Calculated properties

Mn2(CO)10 adsorbed on α-cristobalite SiO2(101) with 4.9 × 10¹⁴ single silanols per cm² (non-dissociative adsorption, θ = 0.61 nm⁻²) was studied in r2SCAN+rVV10, where its shortest hydrogen bond (O-H···O, from the surface's H to the acceptor) equals 2.04 Å and its largest change in Mn-C bond length on adsorption equals -0.013 Å.